Computed values

orthorhombic Al₅InSc₆ [Immm] by r2SCAN meta-GGA => enthalpy of formation -0.47 eV atom⁻¹
trigonal IrNiTeO₆ [P3̄1c] by r²SCAN+U => enthalpy of formation -1.07 eV atom⁻¹
Zr9Mo4Co [P63/mmc] by r2SCAN meta-GGA => enthalpy of formation -0.10 eV atom⁻¹
tetragonal CoPO₄ (cobalt(III) phosphate) [I4̄] by r²SCAN+U => enthalpy of formation -1.89 eV atom⁻¹
tetragonal SnPt₄Ca₂Ge₃ [P4̄m2] by r2SCAN meta-GGA => enthalpy of formation -0.81 eV atom⁻¹
Ni8Ir2Ge [C2/m] by r2SCAN meta-GGA => enthalpy of formation -0.06 eV atom⁻¹
orthorhombic Bi₄Sr₃ [Cmcm] by r²SCAN+rVV10 => enthalpy of formation -0.87 eV atom⁻¹
hexagonal Sn₃Pt₂IrY₃ [P6̄2m] by r2SCAN meta-GGA => enthalpy of formation -1.13 eV atom⁻¹
orthorhombic FeTl₂Cl₃F [Immm] by r²SCAN+U+rVV10 => enthalpy of formation -1.48 eV atom⁻¹
hexagonal Al₃RhTi₂ [P6₃/mmc] by r2SCAN meta-GGA => enthalpy of formation -0.68 eV atom⁻¹
tetragonal LaLiPH [P4/nmm] by r2SCAN meta-GGA => enthalpy of formation -1.14 eV atom⁻¹
orthorhombic Cu₄Pt₃ [Imm2] by r2SCAN meta-GGA => enthalpy of formation -0.11 eV atom⁻¹
orthorhombic Zn₅Au₆Mg [Immm] by r2SCAN meta-GGA => enthalpy of formation -0.29 eV atom⁻¹
monoclinic ZrCuLiS₃ [P2₁/m] by r2SCAN meta-GGA => enthalpy of formation -1.32 eV atom⁻¹
hexagonal Sn₆Au₃Ba₂ [P6̄2m] by r2SCAN meta-GGA => enthalpy of formation -0.47 eV atom⁻¹
rhombohedral K₂EuC₂O₆ [R3̄m] by r2SCAN meta-GGA => enthalpy of formation -2.12 eV atom⁻¹